First-principles data

When Mg4Zn3O7 (001) in C2/m (film 13.4 angstroms in thickness) is calculated with r2SCAN, the computed bandgap is 2.24 eV.
When a Zn substitutional on Ga (Zn_Ga) (site 2 of 2) in ScInGa2O6 in R3 (25% Zn substitution) is calculated with HSE06, the computed largest energy gap near the Fermi level is 3.960 eV, the computed HOMO-LUMO gap is 0.000 eV, the net μ_spin per cell is 1 μ_B and the maximum local spin moment is 0.132 μ_B.
We ran r2SCAN on PbMgSe2 (11-20) in R-3m (film 4.1 angstroms in thickness) and found that its computed Eg (direct) is 2.877 eV.
We ran r2SCAN on a sheet of Nb2TaMoS4Se4 and found that its WF is 5.83 eV.
When Mg (P63/mmc) is measured, the density is 1.738 g/cm³ (near STP). We ran PBEsol on Mg (magnesium metal) in Cmcm and found that its volumetric mass density is 1.794 g/cm^3, its mean nearest-neighbour (NN) spacing is 3.163 Å and its mean interatomic distance between magnesium and its 12 nearest neighbouring atoms is 3.169 Å.
When a neutral Cd-on-Al antisite (Cd_Al) in ordered Zn0.5Cd0.5Al2O4 in F-43m (calculated in a cell of 28 atoms) is calculated with HSE03 (remark: doubtful), the computed largest energy gap near the Fermi level is 3.293 eV and the net μ_spin per cell is 0.981 μ_B.
We ran rigid-ion Morse (force field) on Mg5ZnO6 (010) in Cmmm (film 6.3 angstroms in thickness) and found that its E_surf is 1.10 J m-2.
We ran r2SCAN on AgTaS3 (110) in Cmcm (film 6.5 angstroms in thickness) and found that its computed bandgap is 0.59 eV.
We ran LDA on a Ge substitutional on Sb (Ge_Sb) (3-fold site) in Sb2S3 (antimony(III) sulfide) in C2/m (substituted fraction x = 1/12) (remark: doubtful: it includes the strain energy of another functional's geometry) and found that its substitution energy E_sub is 0.22 eV.
We ran PBE on ordered Ga0.8Al0.2Sb in R3m (remark: doubtful: the gap is so narrow that the bands may be inverted) and found that its hole eff. mass (directional harmonic avg.) is 0.042 mₑ.
When the neutral N vacancy (V_N) (site 1 of 4) in ordered Si0.5Ge1.5N2O in P1 (calculated in a cell of 30 atoms) is calculated with HSE06@PBE, the computed largest energy gap near the Fermi level is 1.939 eV and the maximum local spin moment is 0.166 μ_B.
We ran PBEsol on Ru substituting for Co in Co3PdSi4 in R3 (1 in 12) and found that its substitution energy E_sub is -0.25 eV.
We ran WC on ordered Cd0.5Zn0.5S (11-20) in R3m (film 8.0 angstroms in thickness) and found that its electron affinity is 3.81 eV.
When NbMo3C2N2 in P3m1 is calculated with LDA, the DOS near EF (about ±0.4 eV) is 0.291 states/eV per atom.
When Ta2W4C5N in Cm is calculated with PBEsol, the computed bandgap is 0.00 eV.
We ran PBE on ordered Ta0.5Nb0.5P (010) in Imm2 (film 5.0 angstroms in thickness) (remark: doubtful: it includes the strain energy of another functional's geometry) and found that its E_surf is 2.78 J m-2.
When GaAl2AsSb2 (11-20) in P3m1 (film 8.6 angstroms in thickness) is calculated with PBE, the E_surf is 0.50 J m-2.
When Ag2Cu3Al5 in C2/m is calculated with PET-OMat-S (machine-learned potential), the Hill-averaged shear modulus GH is 39.04 GPa, the Hill-averaged Young's modulus is 103.1 GPa, the Poisson's ratio (Voigt–Reuss–Hill average) is 0.320, the longitudinal sound velocity vl (polycrystalline) is 5.045 km/s, the speed of sound (shear waves, polycrystal) is 2.595 km/s and the Debye temperature ΘD from the average sound velocity is 347.0 K.
We ran PBEsol on the neutral As vacancy (V_As) in TaAs (tantalum monoarsenide) in P-6m2 (calculated in a cell of 36 atoms) and found that its average displacement of first-nearest-neighbor atoms away from the defect site is -0.028 Å and its largest atomic shift in the host crystal is 0.068 Å.
When neutral interstitial C (C_i) in rock-salt tantalum monocarbide (supercell of 32 atoms, under tantalum-rich conditions) is calculated with r2SCAN, the formation energy is 7.13 eV.
When a Ta substitutional on W (Ta_W) (site 1 of 2) in ordered W0.5Mo0.5S1.5Se0.5 in P3m1 (substituted fraction x = 1/6) is calculated with MACE-MPA-0+D3(BJ) (machine-learned potential), the substitution energy E_sub is -0.67 eV.
We ran PBEsol on Zr substituting for Ta (site 1 of 2) in LaYTa2O8 in P2 (1 in 4) and found that its length of lattice vector a is 5.222 Å, its b is 5.535 Å, its lattice constant c is 5.403 Å, its mean dopant-site bond length (CN = 6) is 2.121 Å and its atomic volume change ΔΩ/Ω0 is 0.674 %.
We ran MACE-MPA-0 (machine-learned potential) on HfNbTiGeO8 in P222 (remark: doubtful: the cell and its end members may not have kept one structure) and found that its enthalpy of mixing ΔH_mix from the P422 end members HfNbTi2O8 and HfNbGe2O8 is -19.68 meV per atom.
When ordered In0.6Ga0.4P0.6As0.4 in Imm2 is calculated with RPBE, the hole eff. mass (directional harmonic avg.) is 0.090 mₑ.
We ran LDA on the neutral Si vacancy (V_Si) in PbSi4C5 in I-4 (calculated in a cell of 30 atoms) and found that its net μ_spin per cell is 2 μ_B and its maximum local spin moment is 0.633 μ_B.
When a neutral In-on-P antisite (site 1 of 5) in In4GaP5 in Cm (30-atom cell) is calculated with PBE+D3(BJ) (remark: doubtful), the net μ_spin per cell is 0.107 μ_B and the maximum local spin moment is 0.023 μ_B.
We ran PBEsol on the (001) surface of GeSiO4 in C2 (6.3 Å film) and found that its electron affinity is 5.22 eV.
We ran PBE on SnGeSiN4 in P2_1/m (remark: doubtful) and found that its hole eff. mass (directional harmonic avg.) is 1.572 mₑ.
When Mg5Pb in R32 is calculated with PBEsol, the length of lattice vector a is 5.571 Å and the lattice constant c is 15.62 Å.
We ran PBE on La3Al2GaO9 in P-3m1 and found that its volume is 11.4 A^3/atom.
When Ag (Fm-3m) is measured, the mean surface energy is 1.14 J/m² (crystal-vapor). When the (0001) surface of Ag in R-3m (21.0 Å film) is calculated with PET-OMAD-S (machine-learned potential), the E_surf is 0.97 J m-2.
We ran SevenNet-l3i5 (machine-learned potential) on In5GaPSb5 in Cm and found that its bulk modulus B is 40 GPa.